Computed values

initially bare Cu(111), then modified (added H: 6.1 per nm²), recoil ejection of CuH from the surface, kick along the outward normal to the group CuH as a whole with ligands that it shared with its neighbours, which has 9 Cu-Cu, 1 Cu-H and 2 H-Cu bonds to the surface and whose Cu lies 0.94 Å below the highest atom, 0.66 nm² cell at 0 K by PBEsol on r2SCAN geometries (remark: the same calculation in r2SCAN missed its lab check on differences between elements' cohesive energies) → unrelaxed removal energy of neutral CuH (all atoms fixed) 5.21 eV
F-Si(100)(2×1) with one Si-F bond on each dimer atom, recoil ejection of Si from the surface, out-of-plane outward kick to Si, surface bonds 4 Si-Si, 2.71 Å below the highest atom, 1.18 nm² cell, T 0 K by r2SCAN (remark: this method missed its lab check on differences between elements' cohesive energies) → energy to remove a neutral Si atom to infinity without relaxation 8.98 eV
bare TiN(100) modified by 3:1 F-for-N replacement (1.4/nm²), recoil ejection of TiF2 from the surface, outward kick normal to the surface on all of TiF₂ including shared ligands, 4 Ti-N and 4 F-Ti bonds to the surface, Ti 1.79 Å below the highest atom, A = 0.71 nm², T = 0 K by r2SCAN+rVV10 on r2SCAN geometries (remark: not checked against measurements) → unrelaxed removal energy of neutral TiF₂ (all atoms fixed) 9.56 eV
H/Al(111) at a coverage of 14.5 atoms/nm², recoil ejection of AlH from the surface, whole AlH group kicked along the outward surface normal, 3 Al–H bonds to the surface, group's Al atom 1.58 Å below the topmost atom, 0.83 nm² cell, 0 K by PBEsol on r2SCAN geometries (remark: the same calculation in r2SCAN missed its lab check on differences between elements' cohesive energies) → unrelaxed removal energy of neutral AlH (all atoms fixed) 4.69 eV
(1̄11) surface of monoclinic HfO₂, originally clean, then Cl-substituted (O replaced by 2 Cl, 1.5 per nm²), recoil ejection of HfCl from the surface, collective outward-normal kick to HfCl including bridging ligands, 6 Hf-O, 1 Hf-Cl and 1 Cl-Hf surface bonds, Hf 2.49 Å below the highest atom, 1.31 nm² cell, 0 K by r2SCAN+rVV10 on r2SCAN geometries (remark: not checked against measurements) → unrelaxed removal energy of neutral HfCl (all atoms fixed) 22.11 eV
clean m-ZrO₂(1̄11), recoil ejection of O from the surface, recoil of the topmost O atom (2 O-Zr bonds to the surface) at 25° to the outward normal, random open azimuth, 1.33 nm² supercell at 0 K by PBEsol on r2SCAN geometries (remark: not checked against measurements) → energy to remove a neutral O atom to infinity without relaxation 9.85 eV
α-cristobalite SiO2(101) with 4.9 F per nm², then modified (O replaced by 2 F: 3.7 per nm²), recoil ejection of SiF3 from the surface, kick along the outward normal to the group SiF3 as a whole, which has 1 Si-O bond to the surface and whose Si lies 1.02 Å below the highest atom, 1.63 nm² cell at 0 K by HSE06 on r2SCAN geometries (remark: not checked against measurements) → unrelaxed removal energy of neutral SiF₃ (all atoms fixed) 6.21 eV
H-terminated Si₀.₅Ge₀.₅(100)-(2×1), one H per dimer atom, with added O at 13.1 nm⁻², recoil ejection of SiO from the surface, SiO kicked as a unit along the outward surface normal, shared ligands included, bound by 3 Si-O and 1 O-Si bonds, Si 4.83 Å below the topmost atom, 1.22 nm² supercell, T = 0 K by r2SCAN+rVV10 on r2SCAN geometries (remark: not checked against measurements) → unrelaxed removal energy of neutral SiO (all atoms fixed) 15.98 eV